DFT results

optB86b-vdW on r²SCAN geometries gives a Zn atom occupying a Ni lattice site in Ni2Si (Pnma) (most favorable crystallographically distinct site) (remark: not checked against measurements) a Zn impurity formation energy, referenced to bulk Zn and bulk Ni of 1.26 eV.
DD-PBE0 on HSE06 geometries predicts that In on Ga's site next to S on O's site in β-Ga2O3 (C2/m) (charge +1, spin 1/2, on the O site with 3 Ga at a mean 1.91 Å and the Ga site with 6 O at a mean 2.00 Å, about C1 symmetry, nucleus: O with 3 Ga at 1.89 to 2.09 Å, 2.39 Å from the atom with the most spin) (remark: this charge is never the stable one) has a ¹⁷O isotropic hyperfine coupling constant of -101 MHz, an anisotropic ¹⁷O hyperfine coupling constant b (A∥ = a + 2b) of -58.7 MHz and a spin density integrated over the atom's Voronoi cell of 0.356 electrons.
r²SCAN+rVV10 with HSE06 band edges predicts that a Mo atom occupying a Bi lattice site in tellurobismuthite (Bi2Te3) (growth conditions chosen to minimise the dopant's formation energy, chemical potentials of -0.2 eV (Mo) and -0.14 eV (Bi) referenced to the elements) (remark: not checked against measurements) has a defect formation energy ΔH_D,q (q = +3, E_F = E_V) of 1.21 eV, a defect formation energy ΔH_D,q (q = 0, E_F = E_V) of 1.00 eV and a defect formation energy E^f for a mid-gap Fermi level of 1.00 eV.
r²SCAN predicts that a free-standing [110] nanowire (d = 0.43 nm) of Mo3Si (Pm-3n) (longitudinal transport at 300 K, one 7-atom Mo5Si2 unit per period) (remark: not checked against measurements; magnetic here, unlike the bulk, perhaps spuriously; functionals differ widely on its moments; a lower magnetic state may have been missed) has a ballistic conductance G_b with E_F shifted by -0.2 eV of 0.0062 G₀, a ballistic conductance G_b with E_F shifted by -0.1 eV of 0.0001 G₀, a ballistic conductance G_b with E_F shifted by +0.1 eV of 0.0001 G₀ and a ballistic conductance G_b with E_F shifted by +0.2 eV of 0.0045 G₀.
HSE06 gives a defect pair of a S atom occupying an O lattice site and a vacancy on the O sublattice in low quartz (SiO2) (charge +1, spin 1/2, about C1 symmetry, nucleus: O with 2 Si at 1.61 Å, 4.64 Å from the atom with the most spin) (remark: this charge is never the stable one) a spin-up minus spin-down p occupation in the atom's PAW sphere of 0.006 electrons.
HSE06 gives a Si atom (bonded to 3 O at 1.64 to 1.65 Å and 1 Si at 2.48 Å; 1.4 Å from the defect's centre; 5.4 Å into the amorphous SiO2 from the interface at the C face (000-1) of 4H-SiC) at an O vacancy (charge 0; 4.3 Å into the amorphous SiO2 from the interface at the C face (000-1) of 4H-SiC) in a stack of nitrogen-containing SiO2 on the ±(0001) surfaces of 4H-SiC (remark: one small model of the interface) a ground-state intrinsic atomic orbital (IAO) charge on the silicon atom of 1.39 e.
PBE0-D3(BJ)/SMD//B3LYP-D4 predicts that the aqueous oxidation of the Si-P bond of SiH2(OH)-PH2 (a cluster model of phosphorus-doped silicon) by H2O2 with HF (microsolvated by 3 additional waters, 1 M etchant with its components preassociated, oxidation via a stepwise route) (remark: this method missed its lab check; the change with temperature is unreliable) has a log10 of the Eyring rate constant per bond (s⁻¹) at 80 °C and 1 M preassociated etchant of -0.3.
HSE06 ΔSCF on r²SCAN geometries predicts that a Ga atom (neighbours O at 1.81, 1.84, 1.87 and 1.89 Å; nearest metal Ga at 3.09 Å) in amorphous Ga-Zn oxide (Ga:Zn = 2:1) (defect-free, quenched sample 7) (remark: not checked against measurements; a learned potential made the glass) has a Ga 2p core-level shift (CLS) from the mean Ga binding energy in the pristine film of 0.03 eV.
HSE06 gives a defect pair of a F atom occupying an O lattice site and a Hf atom occupying an Al lattice site in alpha-Al2O3 (lowest-energy configuration for each charge state) (remark: the supercell may bias an open shell's anisotropy; not checked against measurements) a lowest principal value of the defect elastic dipole, q = +1, Fermi energy at the valence-band maximum (expansion positive) of 12.5 eV, an intermediate principal value of the elastic dipole tensor (positive = expansive) for charge state +1, Fermi level at the VBM of 18.1 eV and an elastic dipole tensor, max. principal value (q = +1, E_F at VBM, > 0 for expansion) of 34.7 eV.
harmonic transition-state theory on RPBE//rev-vdW-DF2 gives SiI2(ads) → SiI(ads) + I(ads) on tetragonal MoSi2(110) (Mo/Si termination) (remark: the saddle has no imaginary mode on a rigid slab) a decadic logarithm of the forward rate coefficient in s⁻¹ at 200 °C of 12.2, a decadic logarithm of the forward rate coefficient in s⁻¹ at 300 °C of 12.2, a decadic logarithm of the forward rate coefficient in s⁻¹ at 400 °C of 12.2, a lg(k_rev/s⁻¹) at 300 °C, site-normalised, unit coverages of 9.1 and a log₁₀ of the surface reaction probability per collision from the gas phase at 300 °C of 0.0.
rev-vdW-DF2 gives the reaction Co(iPr-amd)2* → Co(CH3CH(CH3)NC(CH3)NC(CH3)CH3)(iPr-amd)* + H* on Co/Si-terminated CoSi(100) precovered with 2.6 CH3 per nm² (1.56 nm² cell, iPr-amd: N,N'-diisopropylacetamidinate) (remark: this method missed its lab check on clean surfaces' barriers; the barrier may be far too high, as the path may not begin at the reactant's lowest pose; it binds differently on the clean surface) a ΔΔE_TS (covered − clean, each vs. gas phase) of 1.29 eV.
RPBE//rev-vdW-DF2 gives the reaction Rh(Cp)* → Rh(cyclo[CCHCHCHCH])* + H* on Si-terminated MnP-type RhSi(011) (axes b < a < c) precovered with 15.2 Si per nm² (1.58 nm² cell) (remark: the surface itself rearranges) a forward activation barrier from the adsorbed reactant of 1.74 eV.